{"formula": "C8H5NO6", "sg": "#15", "xc": "r²SCAN+rVV10", "hole effective mass along b [m0]": 4.2, "a-axis hole mass mh,a [m0]": 7.1}
{"formula": "BaF7MgSb", "sg": "#14", "xc": "r2SCAN meta-GGA", "hole effective mass along b [m0]": 6.0, "hole band mass in a direction inclined at 6° to [001] [m0]": 10, "effective mass of holes at 6° to the bc-plane normal [m0]": 42}
{"formula": "Cs2KScSb2", "sg": "Ibam", "xc": "r²SCAN+rVV10", "effective hole mass along the crystallographic c axis [m0]": 0.42, "a-axis hole mass mh,a [m0]": 2.3}
{"formula": "La3MnO6S3W", "sg": "#176", "xc": "r2SCAN meta-GGA", "hole effective mass in the ab plane [m0]": 24, "effective hole mass along the crystallographic c axis [m0]": 8.3}
{"formula": "BaPdTe", "sg": "#187", "xc": "r²SCAN+rVV10", "hole effective mass in the ab plane [m0]": 0.15, "effective hole mass along the crystallographic c axis [m0]": 0.97}
{"formula": "CaGe2P2", "sg": "#105", "xc": "r2SCAN meta-GGA", "hole effective mass in the ab plane [m0]": 0.33, "effective hole mass along the crystallographic c axis [m0]": 0.35}
{"formula": "CuNaO8S2", "sg": "#12", "xc": "r2SCAN meta-GGA", "hole effective mass along b [m0]": 1.7, "hole effective mass at 3° from [10−1] [m0]": 2.3, "hole effective mass at 3° from [101] [m0]": 12}
{"formula": "strontium nitride iodide", "sg": "#194", "xc": "r²SCAN+rVV10", "hole effective mass in the ab plane [m0]": 7.8, "effective hole mass along the crystallographic c axis [m0]": 31}
{"formula": "Fe2O12Se4Sr", "sg": "#10", "xc": "r²SCAN+U", "hole effective mass mh* at 11° from [100] [m0]": 5.4, "hole effective mass along b [m0]": 10, "hole effective mass at 11° from the normal to the ab plane [m0]": 14}
{"formula": "InKO6Te2", "sg": "#62", "xc": "r2SCAN meta-GGA", "a-axis hole mass mh,a [m0]": 0.84, "effective hole mass along the crystallographic c axis [m0]": 5.0, "hole effective mass along b [m0]": 7.4}
{"formula": "N4NdPm2Sm", "sg": "#10", "xc": "r2SCAN meta-GGA", "hole effective mass along b [m0]": 0.47, "effective hole mass mh parallel to [101] [m0]": 0.47, "effective hole mass mh parallel to [10−1] [m0]": 0.50}
{"formula": "O5Pb3Ti", "sg": "#4", "xc": "r2SCAN meta-GGA", "hole effective mass at 6° from the normal to the ab plane [m0]": 1.4, "hole effective mass mh* at 6° from [100] [m0]": 1.7, "hole effective mass along b [m0]": 2.2}